MgAl2SiN4 in I-42m, no. 121 by r2SCAN => rms displacement at 298 K (Mg, c) 0.070 Å, rms displacement at 298 K (Mg, perpendicular to c) 0.062 Å, rms displacement at 298 K (Al, c) 0.058 Å, rms displacement at 298 K (Al, perpendicular to c) 0.055 Å, rms displacement at 298 K (Si, c) 0.052 Å, rms displacement at 298 K (Si, perpendicular to c) 0.051 Å
FeGa3 in P42/mnm by r2SCAN => rms displacement at 298 K (Fe, c) 0.062 Å, rms displacement at 298 K (Fe, perpendicular to c) 0.057 Å, rms displacement at 298 K (Ga, c) 0.091 Å, rms displacement at 298 K (Ga, perpendicular to c) 0.084 Å
YMnGaO5 in Pbam, no. 55 by r²SCAN+U => rms displacement at 298 K (Ga, a) 0.059 Å, rms displacement at 298 K (Ga, b) 0.058 Å, rms displacement at 298 K (Ga, c) 0.056 Å, rms displacement at 298 K (O, a) 0.075 Å, rms displacement at 298 K (O, b) 0.071 Å, rms displacement at 298 K (O, c) 0.064 Å
Ho2O2(CN2) in P-3m1 by r2SCAN => rms displacement at 298 K (Ho, c) 0.067 Å, rms displacement at 298 K (Ho, perpendicular to c) 0.068 Å, rms displacement at 298 K (C, c) 0.072 Å, rms displacement at 298 K (C, perpendicular to c) 0.088 Å, rms displacement at 298 K (O, c) 0.078 Å, rms displacement at 298 K (O, perpendicular to c) 0.077 Å
Mg2NiH4 in C2/c, no. 15 by r2SCAN => rms displacement at 298 K (H, a) 0.179 Å, rms displacement at 298 K (H, b) 0.169 Å, rms displacement at 298 K (H, c) 0.174 Å
Ba3Ga3TaSi2O14 in P321, no. 150 by r2SCAN => rms displacement at 298 K (Ba, c) 0.087 Å, rms displacement at 298 K (Ba, perpendicular to c) 0.084 Å, rms displacement at 298 K (Ga, c) 0.070 Å, rms displacement at 298 K (Ga, perpendicular to c) 0.074 Å, rms displacement at 298 K (Ta, c) 0.065 Å, rms displacement at 298 K (Ta, perpendicular to c) 0.071 Å
CaAl2Ge2O8 in P-3 by r2SCAN => rms displacement at 298 K (Ca, c) 0.084 Å, rms displacement at 298 K (Ca, perpendicular to c) 0.087 Å, rms displacement at 298 K (Al, c) 0.079 Å, rms displacement at 298 K (Al, perpendicular to c) 0.073 Å, rms displacement at 298 K (Ge, c) 0.076 Å, rms displacement at 298 K (Ge, perpendicular to c) 0.071 Å
W2N in P63/mmc, no. 194 by r2SCAN => rms displacement at 298 K (W, c) 0.045 Å, rms displacement at 298 K (W, perpendicular to c) 0.049 Å, rms displacement at 298 K (N, c) 0.062 Å, rms displacement at 298 K (N, perpendicular to c) 0.059 Å